W3VSi2C6 in P3m1, #156 / DFT-PBEsol / DOS near EF (about ±0.4 eV) 0.497 states/eV per atom
LaCuAl2Ga in Fmm2, #42 / DFT-HSE06 / DOS near EF (about ±0.4 eV) 0.250 states/eV per atom / maximum phonon frequency at Γ (simulation cell) 307.2 cm-1 / energy of mixing ΔE_mix (reference states: LaCuGa3 and LaCuAl3, both in space group I4mm) -39.76 meV atom⁻¹
NbVF6 in I4/mmm, #139, +3% biaxial strain in the (001) plane / DFT-PBEsol / DOS near EF (about ±0.4 eV) 0.493 states/eV per atom / maximum phonon frequency at Γ (simulation cell) 549.8 cm-1 / maximum spin magnetic moment on a single atom 2.054 μ_B / strain-induced change in total energy 20.68 meV atom⁻¹ / average in-plane stress (tensile positive) 6.493 GPa
D0c Pt3Al / BEEF-vdW / DOS near EF (about ±0.4 eV) 0.553 states/eV per atom
Bi3S3Se2 in I4/mmm / DFT (LDA) / DOS near EF (about ±0.4 eV) 0.496 states/eV per atom
diamond-cubic Ge in Fd-3m / DFT (LDA) / DOS near EF (about ±0.4 eV) 0.045 states/eV per atom
Sc3Co6AlIn2 in C2/m, #12 / DFT-r2SCAN / DOS near EF (about ±0.4 eV) 0.418 states/eV per atom
ZrTiGe in P4/nmm / DFT-r2SCAN / DOS near EF (about ±0.4 eV) 0.771 states/eV per atom / maximum phonon frequency at Γ (simulation cell) 328.7 cm-1
W2ZnO4 in Fd-3m, #227, -0.75% biaxial strain in the (111) plane / DFT-r2SCAN / DOS near EF (about ±0.4 eV) 0.385 states/eV per atom / strain-induced change in total energy 0.287 meV atom⁻¹ / average in-plane stress (tensile positive) -0.530 GPa
Ca2Mn4N2AsP in Amm2, #38 / mBEEF (remark: not the ground state) / DOS near EF (about ±0.4 eV) 0.534 states/eV per atom / spin polarisation of the electronic states near the Fermi level -2.54 % / maximum spin magnetic moment on a single atom 2.367 μ_B
Ta3Ir6Cu2Au in Immm, #71 / DFT-HSE06 / DOS near EF (about ±0.4 eV) 0.342 states/eV per atom / energy of mixing ΔE_mix (reference states: TaIr2Cu and TaIr2Au, both in space group I4/mmm) 0.595 meV atom⁻¹
Y2ScRh3Ni3In3 in Imm2, +1% biaxial strain in the (010) plane, other dimensions held / HSE12s / DOS near EF (about ±0.4 eV) 0.451 states/eV per atom / strain-induced change in total energy 3.203 meV atom⁻¹ / average in-plane stress (tensile positive) 2.889 GPa
La3YLu2Sb3Bi3 in Cm, #8 / optB88-vdW / DOS near EF (about ±0.4 eV) 0.175 states/eV per atom
ZrMn3CoCu in R3m, #160 / DFT (LDA) / DOS near EF (about ±0.4 eV) 1.290 states/eV per atom / maximum spin magnetic moment on a single atom 0.001 μ_B
rock-salt AlP in Fm-3m, #225 / DFT (LDA) (remark: doubtful) / DOS near EF (about ±0.4 eV) 0.304 states/eV per atom
ZrGeSb in P4/nmm / r²SCAN+SOC / DOS near EF (about ±0.4 eV) 0.331 states/eV per atom
Y6Si3TeS2 in C2/m, #12 / rSCAN / DOS near EF (about ±0.4 eV) 0.234 states/eV per atom
In6SbPTe4 in C2/m / DFT-HSE06 / DOS near EF (about ±0.4 eV) 0.262 states/eV per atom
Nb4VCrC2N4 in Cm, #8, +3% biaxial strain in the (100) plane, other dimensions held / DFT-PBEsol / DOS near EF (about ±0.4 eV) 0.426 states/eV per atom / strain-induced change in total energy 43.14 meV atom⁻¹ / average in-plane stress (tensile positive) 21.47 GPa
HfZrVNi in P4mm / DFT (LDA) / DOS near EF (about ±0.4 eV) 1.373 states/eV per atom / maximum spin magnetic moment on a single atom 0.000 μ_B
VAu2 in Cmcm, #63 / WC / DOS near EF (about ±0.4 eV) 0.895 states/eV per atom / maximum spin magnetic moment on a single atom 2.010 μ_B
ordered ZrSi0.5Ge0.5 in Pmn2_1, #31 / DFT-r2SCAN / DOS near EF (about ±0.4 eV) 0.284 states/eV per atom / maximum phonon frequency at Γ (simulation cell) 344.6 cm-1 / energy of mixing ΔE_mix (reference states: ZrSi and ZrGe, both in space group Pnma) 9.650 meV atom⁻¹
Zr2TaRu6Zn3 in Cmmm, #65 / DFT-HSE06 / DOS near EF (about ±0.4 eV) 0.476 states/eV per atom
Rb2In2PbSn in P4mm / DFT-r2SCAN (remark: doubtful) / DOS near EF (about ±0.4 eV) 0.240 states/eV per atom